Simulation summary

Crystal, Space group, System, Method, Density of states within about 0.4 eV of the Fermi level [states/eV per atom]
pyrite-type PtSb2, Pa-3, -, r²SCAN+rVV10, 0.139
monoclinic WMoGeSi3, "Cm, monoclinic", -, DFT-PBEsol, 0.159
CuAl2-type Zr2Ni, -, "neutral point defect H_i, 24-atom supercell", DFT (r2SCAN), 1.004
tetragonal Ba2TaSnO6, "P4/mmm, tetragonal", "point defect Sb_Sn, on 1 of 4 sublattice sites", DFT (LDA), 0.079
HfZrTiSe6, P3m1, "Br substituting for Se (site 5 of 6), 16.7% Br", PBE+D3(BJ), 0.347
YTaC2, R-3m, "B substituting for C, 1 in 14", DFT-PBE, 0.212
orthorhombic Sn2Si3CGe4, "Imm2, orthorhombic", "point defect Bi_Ge (site 1 of 4), 25% Bi-doped", DFT-PBE, 0.193
rhombohedral WTi4C5, "R-3m, rhombohedral", "point defect Nb_Ti (site 2 of 2), 8.33% Nb-doped", DFT-PBEsol, 0.277
WC-type tantalum mononitride, -, "neutral point defect N_i, 36-atom supercell", DFT-PBE, 0.105
tetragonal Hf2ZrTi2N5, "I4/mmm, tetragonal", "point defect O_N (next to 4 Hf, 1 Ti and 1 Zr), 20% O-doped", rSCAN, 0.337
monoclinic InNbSe2Te2, "P2/m, monoclinic", "point defect I_Te, 25% I-doped", DFT (r2SCAN), 0.381
rhombohedral Ge7Si, "R3, rhombohedral", -, DFT-PBEsol, 0.192